| Crystal | Space group | System | Theory | Remark | Result | expt. |
|---|---|---|---|---|---|---|
| Cs<sub>2</sub>CrF<sub>6</sub> | - | thin film exposing the (110) face, about 13 Å thick, with Br for the outermost F | PBEsol | - | electronic density of states near the Fermi level (within about 0.2 eV) 0.894 states/eV per atom; spin polarization P close to the Fermi level 92.51 %; maximum site-projected spin moment 1.939 Bohr magnetons | - |
| Mg5VRh6 | Cmmm | (010) surface, 6.5 Å film | r2SCAN | - | electronic density of states near the Fermi level (within about 0.2 eV) 0.551 states/eV per atom | - |
| Fe<sub>3</sub>CoNi | P4mm, #99 | - | PBEsol | - | electronic density of states near the Fermi level (within about 0.2 eV) 1.185 states/eV per atom; spin polarization P close to the Fermi level 5.37 %; Hill shear modulus 65.87 GPa; polycrystalline Young's modulus (Hill) 165.0 GPa; elastic constant C<sub>11</sub> 294.7 GPa; elastic constant C<sub>12</sub> -21.52 GPa | - |
| Ti<sub>2</sub>CoPd(110) surface | P4/mmm, #123 | 4.0 Å film | r2SCAN+rVV10 | doubtful | electronic density of states near the Fermi level (within about 0.2 eV) 0.813 states/eV per atom; spin polarization P close to the Fermi level 15.44 %; maximum site-projected spin moment 1.066 Bohr magnetons | - |
| SrNiCu<sub>2</sub>Ga<sub>4</sub>(10-10) surface | R-3m, #166 | 3.6 Å film | AM05 | - | electronic density of states near the Fermi level (within about 0.2 eV) 0.458 states/eV per atom | - |
| Sc<sub>3</sub>CoIn | P6<sub>3</sub>/mmc, #194 | - | r2SCAN | - | electronic density of states near the Fermi level (within about 0.2 eV) 0.883 states/eV per atom | - |
| SrRh<sub>2</sub>As<sub>2</sub>(001) surface | P2<sub>1</sub>/c, #14 | 4.2 Å film | PBEsol | - | electronic density of states near the Fermi level (within about 0.2 eV) 0.942 states/eV per atom | - |
| CrTaC2 | P4/mmm | (110) surface, 4.3 Å film | HSE06 | - | electronic density of states near the Fermi level (within about 0.2 eV) 0.189 states/eV per atom | - |
| Ti<sub>2</sub>In<sub>2</sub>N(10-11) surface | R-3m, #166 | 5.4 Å film | LDA | - | electronic density of states near the Fermi level (within about 0.2 eV) 0.952 states/eV per atom | - |
| UAsS | P4/nmm, #129 | - | TM | - | electronic density of states near the Fermi level (within about 0.2 eV) 1.375 states/eV per atom; spin polarization P close to the Fermi level 78.55 %; maximum site-projected spin moment 2.203 Bohr magnetons | ordered moment 1.2 μB (ZrSiS type, for U) |
| Cr<sub>3</sub>B<sub>2</sub> | P4/mbm, #127 | - | LDA | - | electronic density of states near the Fermi level (within about 0.2 eV) 0.779 states/eV per atom | - |
| Sc<sub>5</sub>Ag<sub>4</sub>Zn(110) surface | P4/mmm, #123 | 7.2 Å film | r2SCAN | - | electronic density of states near the Fermi level (within about 0.2 eV) 1.036 states/eV per atom | - |
| Ti<sub>6</sub>PtGe<sub>2</sub> | P-62m, #189 | - | GAM | - | electronic density of states near the Fermi level (within about 0.2 eV) 0.877 states/eV per atom | - |
| L12 Fe<sub>3</sub>Ni(111) surface | - | 4.0 Å film | optB86b-vdW | - | electronic density of states near the Fermi level (within about 0.2 eV) 1.171 states/eV per atom; spin polarization P close to the Fermi level -72.45 %; maximum site-projected spin moment 2.689 Bohr magnetons | - |
| FeRh<sub>2</sub>Ge(100) surface | I4/mmm, #139 | 5.9 Å film | r2SCAN | - | electronic density of states near the Fermi level (within about 0.2 eV) 0.628 states/eV per atom; spin polarization P close to the Fermi level -41.25 %; maximum site-projected spin moment 3.486 Bohr magnetons | - |
| Y<sub>4</sub>RuCu<sub>2</sub>Zn(11-20) surface | R-3m, #166 | 12.2 Å film | PBEsol | - | electronic density of states near the Fermi level (within about 0.2 eV) 0.730 states/eV per atom | - |
| Ti<sub>6</sub>GeSi<sub>2</sub>(10-10) surface | P-62m, #189 | 17.8 Å film | rVV10 | - | electronic density of states near the Fermi level (within about 0.2 eV) 0.903 states/eV per atom | - |
| FrVTe<sub>2</sub>(001) surface | C2/c, #15 | 8.5 Å film | PBEsol | - | electronic density of states near the Fermi level (within about 0.2 eV) 0.655 states/eV per atom; spin polarization P close to the Fermi level 78.99 %; maximum site-projected spin moment 2.008 Bohr magnetons | - |
| Sr<sub>2</sub>NbO<sub>4</sub>(100) surface | I4/mmm, #139 | 4.0 Å film | PBEsol | - | electronic density of states near the Fermi level (within about 0.2 eV) 0.403 states/eV per atom | - |
| Hf2Pt3Pd | P4mm | - | HSE06 | - | electronic density of states near the Fermi level (within about 0.2 eV) 0.449 states/eV per atom | - |
| Mg<sub>5</sub>La<sub>4</sub>Y(110) surface | P4/mmm, #123 | 11.0 Å film | r2SCAN | doubtful | electronic density of states near the Fermi level (within about 0.2 eV) 1.132 states/eV per atom | - |
| Ba<sub>2</sub>AuCu(010) surface | Amm2, #38 | 11.3 Å film | HSE03 | doubtful | electronic density of states near the Fermi level (within about 0.2 eV) 0.758 states/eV per atom | - |
| NbRu5Si4 | P4/mmm | (110) surface, 6.2 Å film | PBEsol | doubtful | electronic density of states near the Fermi level (within about 0.2 eV) 0.492 states/eV per atom | - |
| Sc2ZrO | P63/mmc | (10-10) surface, 5.4 Å film | LDA | doubtful: the average over energy may be far from the value at the Fermi level itself, and can even change the other way | electronic density of states near the Fermi level (within about 0.2 eV) 1.079 states/eV per atom | - |
| ScTiSi | P4/nmm | (001) surface, 14.3 Å film | r2SCAN | - | electronic density of states near the Fermi level (within about 0.2 eV) 0.768 states/eV per atom | - |
| Hf<sub>2</sub>Au<sub>3</sub>(110) surface | I4/mmm, #139 | 7.3 Å film | r2SCAN | - | electronic density of states near the Fermi level (within about 0.2 eV) 0.770 states/eV per atom | - |
| SnZn<sub>2</sub>Sb<sub>2</sub> | I4cm, #108 | - | optPBE-vdW | doubtful | electronic density of states near the Fermi level (within about 0.2 eV) 0.241 states/eV per atom | - |
| ScAuZnAl(110) surface | F-43m, #216 | 6.8 Å film | optB88-vdW | - | electronic density of states near the Fermi level (within about 0.2 eV) 0.609 states/eV per atom | - |
| ScAu3 | Pmmn | - | PBEsol | - | electronic density of states near the Fermi level (within about 0.2 eV) 0.404 states/eV per atom | - |
| AuCrTe<sub>2</sub>(10-10) surface | R-3m, #166 | 3.4 Å film | HSE06 | - | electronic density of states near the Fermi level (within about 0.2 eV) 0.333 states/eV per atom; spin polarization P close to the Fermi level 61.34 %; maximum site-projected spin moment 3.678 Bohr magnetons | - |
| HfCu<sub>4</sub>Zn<sub>4</sub>(100) surface | I4/mmm, #139 | 8.4 Å film | rev-vdW-DF2 | doubtful | electronic density of states near the Fermi level (within about 0.2 eV) 0.338 states/eV per atom | - |
| Ca<sub>5</sub>Mg<sub>4</sub>Y(101) surface | P4/mmm, #123 | 7.6 Å film | HSE12s | - | electronic density of states near the Fermi level (within about 0.2 eV) 0.979 states/eV per atom | - |